[r²SCAN+rVV10] CsRbSiS3 (C2/m): hole mass (at 4° from a) = 3.2 m_e, hole mass (along b) = 9.4 m_e, hole mass (at 4° from the normal to the ab plane) = 13 m_e
[DFT-r2SCAN] trigonal TlCuS2O8 (P-3, no. 147): hole mass (in the ab plane) = 2.8 m_e, hole mass (along c) = 2.0 m_e
[r²SCAN+rVV10] C10H10ClNO4 (P21/m): hole mass (along a) = 5.9 m_e, hole mass (along b) = 33 m_e
[DFT-r2SCAN] InP3O9 (Cc): hole mass (at 2° from a) = 4.9 m_e, hole mass (at 2° from the normal to the ab plane) = 17 m_e, hole mass (along b) = 18 m_e
[DFT-r2SCAN] rhombohedral W3Y2Ba6O18 (R-3m, no. 166): hole mass (in the ab plane) = 3.3 m_e, hole mass (along c) = 7.9 m_e
[r²SCAN+rVV10] CaTcCl6 (C2/m): hole mass (along a) = 7.6 m_e, hole mass (along b) = 15 m_e
[r²SCAN+rVV10] Rb2ThSnTe4 (P2/m): hole mass (at 5° from a) = 0.33 m_e, hole mass (along b) = 1.4 m_e, hole mass (at 5° from the normal to the ab plane) = 3.5 m_e
[DFT-r2SCAN] orthorhombic FeCa4N4 (Ibca, no. 73): hole mass (along b) = 0.90 m_e, hole mass (along a) = 2.6 m_e, hole mass (along c) = 16 m_e
[DFT-r2SCAN] monoclinic Sn2Cd2RbCs3 (Pm, no. 6): hole mass (at 5° from [10−1]) = 1.2 m_e, hole mass (at 3° from [101]) = 2.9 m_e, hole mass (along b) = 2.9 m_e
[r²SCAN+U] trigonal Al2CoO4 (P3m1, no. 156): hole mass (in the ab plane) = 6.3 m_e
[DFT-r2SCAN] orthorhombic ZrCuBiS4 (Imma, no. 74): hole mass (along c) = 0.44 m_e, hole mass (along b) = 0.73 m_e, hole mass (along a) = 0.91 m_e
[r²SCAN+rVV10] C40H28O2P2 (P-1): hole mass (along a) = 5.5 m_e
[r²SCAN+rVV10] rhombohedral GdI3 (R-3, no. 148): hole mass (in the ab plane) = 2.6 m_e, hole mass (along c) = 0.52 m_e
[DFT-r2SCAN] delafossite RhAgO2: hole mass (in the ab plane) = 1.9 m_e, hole mass (along c) = 2.8 m_e
[r²SCAN+rVV10] triclinic C13H10Cl2N2O (P-1, no. 2): hole mass (at 10° from a) = 4.2 m_e, hole mass (at 16° from [111]) = 20 m_e, hole mass (at 10° from [01−1]) = 34 m_e
[DFT-r2SCAN] LiTbP4O12 (C2/c): hole mass (at 4° from c) = 17 m_e, hole mass (at 4° from the normal to the bc plane) = 23 m_e, hole mass (along b) = 34 m_e
[r²SCAN+rVV10] orthorhombic MnGdFrSe3 (Cmcm, no. 63): hole mass (along a) = 3.3 m_e, hole mass (along b) = 3.6 m_e, hole mass (along c) = 4.8 m_e
[DFT-r2SCAN] monoclinic RuAgF7 (P21/c, no. 14): hole mass (along b) = 0.85 m_e, hole mass (along c) = 11 m_e
[DFT-r2SCAN] monoclinic NpNa2Rb3O6 (C2/m, no. 12): hole mass (at 6° from [101]) = 3.1 m_e, hole mass (along b) = 5.1 m_e, hole mass (at 11° from [10−1]) = 11 m_e
[r²SCAN+rVV10] orthorhombic AlSr3P3 (Pnma, no. 62): hole mass (along b) = 0.37 m_e, hole mass (along c) = 2.0 m_e, hole mass (along a) = 3.5 m_e
[r²SCAN+U] monoclinic MnCo3MgO8 (C2, no. 5): hole mass (at 7° from a) = 3.7 m_e, hole mass (along b) = 4.0 m_e, hole mass (at 7° from the normal to the ab plane) = 5.4 m_e
[r²SCAN+rVV10] triclinic C18H34N4O10U (P-1, no. 2): hole mass (at 11° from [10−1]) = 3.7 m_e, hole mass (at 25° from [111]) = 5.2 m_e, hole mass (at 15° from [1−10]) = 17 m_e
[r²SCAN+rVV10] tetragonal TaOF3 (P42/mnm, no. 136): hole mass (along c) = 0.60 m_e
[DFT-r2SCAN] K3Tl3OsO8 (C2/m): hole mass (at 2° from c) = 2.5 m_e, hole mass (along b) = 3.0 m_e, hole mass (at 2° from the normal to the bc plane) = 29 m_e
[r²SCAN+U+rVV10] NaCa2MnCl8 (P2/m): hole mass (along c) = 9.2 m_e, hole mass (along a) = 23 m_e
[DFT-r2SCAN] monoclinic ScLiNaF5 (C2/c, no. 15): hole mass (at 10° from the normal to the bc plane) = 4.6 m_e, hole mass (along b) = 7.1 m_e, hole mass (at 10° from c) = 12 m_e
[DFT-r2SCAN] rhombohedral AmRhSr3O6 (R-3c, no. 167): hole mass (along c) = 38 m_e
[DFT-r2SCAN] monoclinic YHF10B2 (P21/m, no. 11): hole mass (along b) = 2.1 m_e, hole mass (along [101]) = 23 m_e
[r²SCAN+rVV10] triclinic C9H8N2S5 (P-1, no. 2): hole mass (along [101]) = 3.7 m_e, hole mass (at 9° from [10−1]) = 8.8 m_e
[r²SCAN+U+rVV10] trigonal MnPbCaBr6 (P-31c, no. 163): hole mass (in the ab plane) = 2.3 m_e, hole mass (along c) = 7.1 m_e
[DFT-r2SCAN] tetragonal V2InYO8 (I-4m2, no. 119): hole mass (in the ab plane) = 3.5 m_e, hole mass (along c) = 6.7 m_e
[r²SCAN+U] rhombohedral SnMn3O8 (R-3m, no. 166): hole mass (in the ab plane) = 3.5 m_e, hole mass (along c) = 18 m_e